DFT results

According to r2SCAN meta-GGA, MgInFeCl6 [P312] has a mass per unit volume of 3.152 g/cm^3, a mean distance to the closest neighbouring atom of 2.487 Å, a cell parameter a of 6.368 Å, a unit-cell parameter c of 6.116 Å and a mean distance between the iron site and the 6 closest atoms of 2.434 Å.

According to HSE06 hybrid DFT, Cd3HgZn4Se8 [R3m] has a mass per unit volume of 5.700 g/cm^3, a mean distance to the closest neighbouring atom of 2.525 Å, a cell parameter a of 4.181 Å, a unit-cell parameter c of 82.61 Å and a mean distance between the selenium site and the 4 closest atoms of 2.570 Å.

At the r2SCAN+D3(BJ) level, Hf2Sn3Se10 [P-3m1] shows a mass per unit volume of 6.435 g/cm^3, a mean distance to the closest neighbouring atom of 2.691 Å, a cell parameter a of 3.793 Å, a unit-cell parameter c of 31.13 Å and a mean distance between the selenium site and the 3 closest atoms of 2.691 Å.

According to DFT (PBEsol), Hf2Ag [Cmmm] has a mass per unit volume of 13.14 g/cm^3, a mean distance to the closest neighbouring atom of 2.966 Å, a cell parameter a of 4.232 Å, a b-axis length of 12.91 Å, a unit-cell parameter c of 4.298 Å and a mean distance between the hafnium site and the 12 closest atoms of 3.031 Å.

At the r2SCAN+D3(BJ) level, C15H10Se2 [P-1] shows a mass per unit volume of 1.958 g/cm^3, a mean distance to the closest neighbouring atom of 1.213 Å, a cell parameter a of 4.222 Å, a b-axis length of 9.422 Å, a unit-cell parameter c of 14.95 Å and a Se-site bond distance averaged over the first neighbor shell of 1.634 Å.

At the HSE06+D3 level, C10H12N2O8Te2 [P-1] shows a mass per unit volume of 2.426 g/cm^3, a mean distance to the closest neighbouring atom of 1.259 Å, a cell parameter a of 6.525 Å, a b-axis length of 7.214 Å, a unit-cell parameter c of 8.587 Å and a mean distance between the tellurium site and the 3 closest atoms of 1.825 Å.

At the HSE06 hybrid DFT level, Sb3N5 [C2/c] shows a mass per unit volume of 5.264 g/cm^3, a mean distance to the closest neighbouring atom of 1.935 Å, a cell parameter a of 10.56 Å, a b-axis length of 5.854 Å, a unit-cell parameter c of 10.23 Å and a ∠(a, c) of the conventional cell of 119.7 °.

At the DFT (PBEsol) level, Mg4Zn2S3Te3 [P3m1] shows a mass per unit volume of 3.753 g/cm^3, a mean distance to the closest neighbouring atom of 2.469 Å, a cell parameter a of 4.194 Å, a unit-cell parameter c of 20.54 Å and a mean distance between the magnesium site and the 4 closest atoms of 2.593 Å.